Simulation summary

- an isolated pair of neutral Rh and Xe atoms, lowest electronic state found, relative to the separate atoms: scalar-relativistic ωB97M-V (remark: not checked against measurements) interaction energy (0.35 Å apart) 9052.0 eV, interaction energy (0.4 Å apart) 6265.5 eV, interaction energy (0.45 Å apart) 4536.9 eV, interaction energy (0.5 Å apart) 3372.6 eV, interaction energy (0.6 Å apart) 1919.3 eV, interaction energy (0.7 Å apart) 1111.7 eV
- pair of neutral F and Cu atoms in vacuum, ΔE = E$_{pair}$ − ΣE_atom, lowest electronic state identified: scalar-relativistic CCSD(T) (remark: not checked against measurements) interaction energy (1 Å apart) 29.97 eV, interaction energy (1.1 Å apart) 15.35 eV, interaction energy (1.2 Å apart) 6.511 eV, interaction energy (1.3 Å apart) 1.322 eV, interaction energy (1.4 Å apart) -1.599 eV, interaction energy (1.5 Å apart) -3.144 eV
- C (Fd$\bar{3}$m), hydrogen interstitial, N↑ − N↓ equivalent to 1 μB at q = 0 and 0 μB at q = -1: DD-r2SCAN (remark: such values missed their lab check) emission width at 0 K (electron capture at charge 0) 0.29 eV, emission width at 0 K (hole capture at charge -1) 0.27 eV
- HfO$_{2}$ over a SiO$_{2}$ interfacial layer on Si(110), Si dangling bond (backed by three Si, a centre of the Pb family) near the interface, 0.7 Å into the Si from interface 1, the upper (110) face of Si against SiO2, total charge 0, reaction: Si• + H2 → Si-H + H: r2SCAN+rVV10 (remark: one path at one site in one model; the end was held apart, and is no minimum; a doubtful saddle; no saddle lies above both ends; the same calculation in HSE06 missed its lab check) reverse barrier 0.00 eV